At the LDA level, nitrogen replacing oxygen in ruthenium dioxide [P4<sub>2</sub>/mnm] (1/16 substitution) (remark: doubtful: it includes the strain energy of another functional's geometry) shows a substitution energy of 2.22 eV.
At the r²SCAN+D3(BJ)-ATM level, arsenic replacing sulfur (next to 3 Ti) in ZrTiS<sub>2</sub>Se<sub>2</sub> [P3m1] (1/8 substitution) (remark: doubtful) shows a substitution energy of 2.22 eV.
According to PBE+D3(BJ), antimony replacing tellurium in 1T-zirconium ditelluride [P-3m1] (1/18 substitution) has a substitution energy of 1.17 eV.
According to MACE-MPA-0 (machine-learned potential), germanium replacing gallium (site 1 of 2) in InGa<sub>2</sub>Al<sub>3</sub>N<sub>6</sub> [P3m1] (1/6 substitution) has a substitution energy of 1.19 eV.
At the PBE+D3(BJ) level, tantalum replacing titanium in TiSnS<sub>3</sub>Se [P3m1] (1/4 substitution) shows a substitution energy of 0.82 eV.
At the r2SCAN level, Fe substituting for Pt in Cs2PtI6 [Fm-3m] (1 in 4) shows a substitution energy of 0.38 eV.
According to PBEsol, nitrogen replacing oxygen in SrBi<sub>2</sub>O<sub>6</sub> [P-31m] (1/18 substitution) has a substitution energy of 4.53 eV.
According to SevenNet-l3i5 (machine-learned potential), oxygen replacing nitrogen (site 1 of 3) in Al<sub>2</sub>NP [P3m1] (1/9 substitution) has a substitution energy of -2.25 eV.
At the rev-vdW-DF2 level, Sb substituting for W in WMoSe2Te2 [P3m1] (under +2.25% of biaxial strain in the (0001) plane, 1 in 4) shows a substitution energy of 3.28 eV.
At the PET-OMAD-S (machine-learned potential) level, phosphorus replacing germanium (site 4 of 4) in SnSi<sub>5</sub>Ge<sub>6</sub> [Pmm2] (1/12 substitution) shows a substitution energy of 0.05 eV.
According to WC, germanium replacing aluminum in In<sub>2</sub>AlAsSb<sub>2</sub> [Cm] (1/5 substitution) (remark: doubtful: it includes the strain energy of another functional's geometry) has a substitution energy of 1.14 eV.
At the r2SCAN level, antimony replacing germanium in Ca<sub>3</sub>GeO [Imma] (1/6 substitution) shows a substitution energy of -0.54 eV.